PH2 adsorbed on the Al-terminated θ-CuAl2(001) surface
functional: rev-vdW-DF2
q_ads (Bader): -0.84 e
work function change upon adsorption at one adsorbate per 1.46 nm²: -0.10 eV
ω_max of the adsorbate (harmonic): 2290 cm^-1

surface-bound Ti(CH3CH(CH2)CH3)Cl3 on Al3Ti(110) with aluminum termination
functional: r2SCAN+rVV10//rev-vdW-DF2
remark: the same calculation in rev-vdW-DF2 missed its lab check
formation energy relative to Ti(s), CH4(g), HCl(g) and H2(g): -3.34 eV

amorphous indium gallium zinc oxide with an atomic ratio of In:Ga:Zn = 2:1:2, O atom (bonded to 2 In, 1 Ga and 1 Zn; 3.53 Å from the defect) at interstitial H (charge +1; as a hydroxyl; nearest metals Ga at 2.3 Å, Ga at 2.3 Å, Zn at 2.7 Å, In at 2.8 Å and Zn at 3.0 Å)
functional: HSE06 on r2SCAN geometries
remark: such values missed their lab check; a learned potential made the glass
oxygen-17 quadrupolar coupling C_Q: -3.50 MHz

Ba-doped rutile TiO2 with 1 Ba replacing Ti and 2 interstitial H per 8 formula units, lowest-energy arrangement identified, zero stress, space group Cm (No. 8), axes of the ideal rutile cell with a ≤ b
functional: r2SCAN+rVV10
remark: not checked against measurements; the rutile cell is partly reconstructed
lattice parameter a: 4.914 angstrom
b: 5.179 angstrom
c-axis length: 2.991 angstrom
volume per f.u.: 37.27 Å^3
largest departure of a unit-cell angle from 90°: 11.7 degrees

bimolecular gas-phase abstraction step Cl + AlH(CH3)2 → AlH(CH2)(CH3) + HCl
functional: PW6B95-D3(BJ)//ωB97X-D3(BJ)
ΔH_rxn at 298 K: -19.9 kJ/mol

the aqueous cleavage of the Si-O bond of SiH3-OH by H3PO4, 3 further explicit waters, etchant at 1 mol/L, associative path
functional: r2SCAN-D4/SMD//B3LYP-D4
remark: this method missed its lab check; no saddle was found, so a constrained structure stands in for it
Gibbs free energy of TS2 (Si–O bond cleavage) relative to the separated reactants at 25 °C: 31.9 kJ/mol

wurtzite-structure GaN with 4.17% of its cation sites occupied by Sc, zero stress, single Ga46Sc2N48 SQS, homogeneous polarization switching via the nonpolar h-BN-like phase
functional: r2SCAN+rVV10
remark: not checked against measurements
barrier height for polarization switching: 450.7 meV per formula unit
E_reversed − E_initial (dopants fixed in place): 0.0 meV per formula unit

β-ZrF4 (100) surface, reaction ZrBr* + 3 F* → Zr vacancy + ZrF3Br(g) at a top Zr atom (originally bonded to 6 F), 1.54 nm² supercell
functional: HSE06-D3(BJ)//r2SCAN+rVV10
remark: not checked against measurements
E_des of the etch product: 3.09 eV

reaction MoCl5(g) + 5/2 HCOOH(g) → Mo(s) + 5/2 CO2(g) + 5 HCl(g)
functional: RPBE//rev-vdW-DF2
remark: this method missed its lab check, putting depositions too far uphill
reaction energy without zero-point or thermal corrections: 0.20 eV
ΔrG at 200 °C, pi = 1 bar for every gas: -2.59 eV
ΔrG at 300 °C, pi = 1 bar for every gas: -3.08 eV
ΔrG at 400 °C, pi = 1 bar for every gas: -3.57 eV

Mo3Si (trimolybdenum silicide) [No. 223], F interstitial (F_i), energetically preferred site, F with 1 Si and 3 Mo neighbors
functional: r2SCAN
remark: rough, from a coarse k-mesh
trace of the relaxation volume tensor: 11.5 Å^3

α-cristobalite SiO2(101) surface with 2.4 OSi(CH3)3 and 2.4 OH groups per nm², C atom (in C4H12N2Sn, which has no bond to the surface; bonded to 3 H and N; one of 4 alike) of reacted Sn(NMe2)4 (split into C4H12N2Sn (with no bond to the surface), C2H6N (on Si) and C3H9N (with CH3 from the slab, with no bond to the surface)), surface concentration Γ = 0.61 nm⁻²
functional: PBEsol ΔSCF on r2SCAN+rVV10 geometries
remark: its lab check passed, but had no case like this; one of several forms of this termination; other products may be lower
EB(C 1s) (adsorbate-free surface E_vac = 0, calibrated to one experimental line): 289.86 eV

Bi_O defect in a free-standing BiOCl monolayer
functional: rev-vdW-DF2
remark: such values missed their lab check
E(−1/−2) - E_VBM: 3.37 eV
E_CBM - E(−1/−2): -0.61 eV
absolute (-1/-2) transition level (vacuum level = 0): -4.29 eV